Calculations on 3C-silicon carbide (F-43m, #216) (uniaxially strained by -3% along [001], zero transverse strain) with PET-OMAD-S (machine-learned potential) yield an E(ε) − E(0) of 10.85 meV atom⁻¹ and a uniaxial tensile stress (negative in compression) of -11.27 GPa.

Calculations on zinc-blende aluminum phosphide (F-43m, #216) (+2.4% [001] uniaxial strain) with PET-OMat-S (machine-learned potential) yield an E(ε) − E(0) of 3.438 meV atom⁻¹ and a uniaxial tensile stress (negative in compression) of 2.216 GPa.

With BLYP, we obtain for RbO3Br (R3m, #160) (-0.5% isotropic strain within the (0001) plane) (remark: doubtful: it relaxed to a cell whose proportions differ from the given one's by over 8%) an E(ε) − E(0) of 0.107 meV atom⁻¹ and an average of the two in-plane principal stresses (tension taken as positive) of -0.174 GPa.